Simulation summary

Formula; Case; Method; Remark; Result
interstitial H in non-crystalline In-Zn oxide of metal ratio In:Zn = 2:1; average of all samples; HISS; "a learned potential made the glass; not checked against measurements"; thermodynamic transition level (+1/-1) below EC (most favorable site per charge state, only hydride configurations at q = -1) -0.93 eV
single N-for-O substitution in an amorphous oxide with cation composition In:Ga:Zn = 1:4:1; Ga–O bond distances of 1.83, 1.87 and 1.97 Å at this oxygen site before the defect is introduced; HISS; "a learned potential made the glass; not checked against measurements, and a related check on crystals missed; one site in one model"; "charge-state transition level (+/-) under the CBM 1.75 eV; charge-state transition level (+/-) referenced to the VBM 2.19 eV"
interstitial H in amorphous In-Ga-Zn-O with an In:Ga:Zn atomic ratio of 2:1:1; 171-atom cell, configuration 5; HSE06; "a learned potential made the glass; not checked against measurements; the RPA puts such levels lower in energy"; "thermodynamic transition level (+1/-1) below EC (most favorable site per charge state, only hydride configurations at q = -1) -1.09 eV; Ec − E(+1/-1), lowest-energy site for each charge state -0.74 eV"
single H substituting for one O in amorphous In–Zn oxide of composition In:Zn = 1:2; N = 5 sites, environment 1 In + 3 Zn, mean; HSE06; "a learned potential made the glass; not checked against measurements; the RPA puts such levels lower in energy; some of its traps are shallow in r2SCAN, and may ionise in a larger cell"; "charge-state transition level (+/-) under the CBM -0.93 eV; depth of the ε(+1/-1) transition level below the CBM, after any downhill hop at each charge -0.97 eV"
an O vacancy in amorphous Ga-Zn oxide (Ga:Zn = 1:1); 162-atom sample no. 1; HISS; "a learned potential made the glass; not checked against measurements"; Ec − E(+2/0), lowest-energy site for each charge state 0.28 eV
interstitial O in non-crystalline In-Ga oxide of metal ratio In:Ga = 1:2; site of a peroxide dumbbell at defect charge 0, one O lying 1.93 Å from Ga and 2.58 Å from In, its partner 2.09 and 2.22 Å from two In atoms; HSE06 (relaxed in HSE06); "a learned potential made the glass; not checked against measurements, and a related check on crystals missed; one site in one model"; "charge-state transition level (0/-) under the CBM 0.57 eV; charge-state transition level (-/2-) under the CBM 1.53 eV; charge-state transition level (0/2-) referenced to the VBM 1.81 eV; charge-state transition level (0/-) referenced to the VBM 2.29 eV; charge-state transition level (-/2-) referenced to the VBM 1.32 eV"
amorphous In2O3 with one O atom replaced by F; at an O position whose bonds to In were 2.06, 2.13, 2.21 and 2.44 Å long before the defect was created; HISS; "a learned potential made the glass; not checked against measurements; one site in one model; the ion has left its site, so it's more like an interstitial near a neutral vacancy; includes a lasting rearrangement of the glass"; charge-state transition level (+/-) under the CBM -1.04 eV
interstitial O in amorphous In-Ga-Zn oxide (In:Ga:Zn = 2:3:1); at a site where it rests at charge 0 as a peroxide ion, with O bonded to Ga at 1.95 Å, In at 2.11 Å, and O bonded to Ga at 2.09 Å, In at 2.17 Å, In at 2.27 Å; HSE06; "a learned potential made the glass; not checked against measurements, and a related check on crystals missed; a single hole may be bound too weakly; one site in one model; a lower form of another sort isn't counted"; "charge-state transition level (0/-) under the CBM 0.56 eV; charge-state transition level (-/2-) under the CBM 1.78 eV; charge-state transition level (0/-) referenced to the VBM 2.17 eV; charge-state transition level (-/2-) referenced to the VBM 0.95 eV"